r2SCAN+rVV10 gives a free-standing (100) film of 2 cation layers cut from α-PbO2-type (Pbcn) GeO2 (indexed on a 4.3 × 5.3 × 4.8 Å cell, bare) (remark: not checked against measurements; the film left that phase as it relaxed, and what it became depends on the search) an ECN of cation layer 1 from each surface, averaged over the two sides of 4.4.

CCSD(T)//ωB97X-D3(BJ) predicts that the gas-phase dissociative electron attachment e⁻ + InF3(OMe2) → InF3⁻ + Me2O (remark: not checked against measurements) has a thermochemical onset at 0 K of -1.20 eV.

r2SCAN+rVV10 predicts that the reaction HCl(g) → HCl(surface, split or whole) on 0.8 HCl nm⁻² on initially bare hexagonal La2O3(0001) (1.20 nm² cell) (remark: not checked against measurements) has an integral reaction energy at this coverage, averaged from zero coverage of -1.98 eV.

r2SCAN+rVV10 on rev-vdW-DF2 geometries gives an ordered monolayer of the amine C6H7N (R-NH2 → RNH2*, R = phenyl) on unmodified platinum (111) (remark: this kind of calculation missed its lab check; at one density or more, not every molecule is bonded to the surface) a surface density that minimises the energy per adsorbed molecule (3.75, 4.28 and 5 compared) of 3.75 molecules/nm².